DFT results

Compound	Space group	Method	Result
orthorhombic CuAlF5 (copper aluminum fluoride)	Immm	r2SCAN meta-GGA	average volume per atom 11.3 Å^3/atom
orthorhombic Sr-Au-Zn compound Sr3Au4Zn4	Immm	r2SCAN meta-GGA	C_abs/V of a small sphere in water (400–700 nm) 26 μm²/μm³; C_abs/V of a small sphere in water (700–1350 nm) 5.4 μm²/μm³
tetragonal LiCuInF6 (lithium copper indium fluoride)	P42nm	r2SCAN shifted to the HSE06 gap	long-wavelength refractive index 1.47; electronic contribution to the dielectric constant 2.16; index of refraction at 589 nm 1.48; long-wavelength Δn 0.006; optical birefringence at 589 nm 0.006; νd 85
SrCaSn	Pnma	r2SCAN meta-GGA	calculated VBM–CBM gap 0.60 eV